Calculated properties

Cu3AlS4 (I-42m); LDA; density of states within about 0.4 eV of the Fermi energy 0.601 states/eV per atom
V2MoRu3 (P4/mmm), (101) surface, 11.1 Å film; HSE06; net spin moment 0.1 μ_B/atom
hexagonal Co3 Cu2 Ni1(11-20) (#187), 6.2 Å film; PBEsol; net spin moment 0.9 μ_B/atom
monoclinic Au3 Bi1 In1 Sb1(100) (#11), 14.8 Å film; rev-vdW-DF2; density of states within about 0.2 eV of the Fermi energy 0.401 states/eV per atom